DFT results

Sc3TeS2 (P-3m1) by r2SCAN+D3(BJ) → density of states within about 0.4 eV of the Fermi energy 0.567 states/eV per atom
BiSe2 (Ibam) by PBEsol → density of states within about 0.4 eV of the Fermi energy 0.288 states/eV per atom
MoTlOF2 (Imma), C2/m ordering by LDA (VWN) → density of states within about 0.4 eV of the Fermi energy 0.450 states/eV per atom
K2TaAlO6 (P4/mmm), P4/mmm ordered phase, 67% dissimilar pairs by r2SCAN → density of states within about 0.4 eV of the Fermi energy 0.637 states/eV per atom, E − E(Fm-3m ordering) 18.29 meV/atom
CoCu3In2 (Cm) by PBEsol → density of states within about 0.4 eV of the Fermi energy 0.627 states/eV per atom, spin polarization P close to the Fermi level -40.24 %, largest local magnetic moment (spin contribution) 1.055 μB
LaZnHfAs3 (P21/m), +2.4% axial strain along [001] at fixed cross-section by PBEsol → density of states within about 0.4 eV of the Fermi energy 0.147 states/eV per atom, strain-induced change in total energy 4.618 meV/atom, applied uniaxial stress (σ > 0 for tension) 2.784 GPa
Cs3RbGa4H4 (Pm) by r2SCAN → density of states within about 0.4 eV of the Fermi energy 0.240 states/eV per atom
In5GaSe8 (I-4) by HSE06 → density of states within about 0.4 eV of the Fermi energy 0.227 states/eV per atom
MnCu7 (I4/mmm), in the MnPt7 lattice by r2SCAN → density of states within about 0.4 eV of the Fermi energy 0.361 states/eV per atom, largest local magnetic moment (spin contribution) 4.225 μB
V3SnO8 (P2), biaxially strained by +1.5% in the (100) plane by MGGAC → density of states within about 0.4 eV of the Fermi energy 0.183 states/eV per atom, spin polarization P close to the Fermi level 99.99 %, largest local magnetic moment (spin contribution) 1.168 μB
ZrTaGaC (P63mc) by r2SCAN → density of states within about 0.4 eV of the Fermi energy 0.304 states/eV per atom
SrCaIr3Rh (R-3m), R-3m ordered phase, 25% dissimilar pairs by PBEsol → density of states within about 0.4 eV of the Fermi energy 0.988 states/eV per atom, E − E(R3m ordering) -7.581 meV/atom
Ba3Nb2SnO9 (P-3m1) by PBEsol → density of states within about 0.4 eV of the Fermi energy 0.282 states/eV per atom
Ag8Al3Ga3 (Pm), Pm ordered phase, 58% dissimilar pairs by PBEsol → density of states within about 0.4 eV of the Fermi energy 0.287 states/eV per atom, ΔE relative to the Pm ordered structure (67% unlike pairs) 0.293 meV/atom
Zr2IrCo (R-3m), +0.75% shear deformation between [110] and [001] by r2SCAN → density of states within about 0.4 eV of the Fermi energy 0.491 states/eV per atom, largest local magnetic moment (spin contribution) 1.603 μB
Ta3Nb4Co6 (R-3m) by OFR2 → density of states within about 0.4 eV of the Fermi energy 1.035 states/eV per atom
Hf6SnBi2 (P-6) by rMS-RPBEl → density of states within about 0.4 eV of the Fermi energy 0.655 states/eV per atom
TaSn2PtTe8 (P3m1) by vdW-DF2 → density of states within about 0.4 eV of the Fermi energy 0.575 states/eV per atom
HfMo3Se2Te6 (P3m1), -2.4% uniaxial strain along [0001] by rev-vdW-DF2 → density of states within about 0.4 eV of the Fermi energy 0.280 states/eV per atom
Sc3Hf2TaCo6 (Cmmm) by r2SCAN+rVV10 → density of states within about 0.4 eV of the Fermi energy 0.404 states/eV per atom, spin polarization P close to the Fermi level 64.15 %, largest local magnetic moment (spin contribution) 1.258 μB
YZr3N4 (P63/mmc) by r2SCAN+SOC → density of states within about 0.4 eV of the Fermi energy 0.295 states/eV per atom
NbSn2PtSe8 (P2/m) by rev-vdW-DF2 → density of states within about 0.4 eV of the Fermi energy 0.406 states/eV per atom
Zr8CoNiGa2 (P422) by v2-sregTM → density of states within about 0.4 eV of the Fermi energy 1.286 states/eV per atom
BaPb3 (R-3m) by optB88-vdW → density of states within about 0.4 eV of the Fermi energy 0.527 states/eV per atom